Computed values

At the RPBE on r2SCAN geometries level, Ni impurity in wolfram in No. 229 (remark: the same calculation in r2SCAN missed its lab check on differences between solutes) shows an equilibrium E$_a$ for diffusion via vacancies, from the ground-state site of 4.57 eV.